DFT results

With DD-PBE0 on HSE06 geometries, we obtain for a N monovacancy neighboring a H interstitial defect in hexagonal BN (at the measured lattice, charge +1, spin 1/2, about Cs symmetry, nucleus: B with 3 N at 1.42 to 1.45 Å, 2.5 Å from the atom with the most spin) (remark: this charge is never the stable one) an isotropic ¹¹B hyperfine coupling a of 24.2 MHz, an axial ¹¹B hyperfine coupling b (A∥ = a + 2b) of 1.59 MHz, a quadrupole coupling eQVzz/h of ¹¹B of 3.75 MHz and a net spin on the atom (in its Voronoi cell) of 0.007 electrons.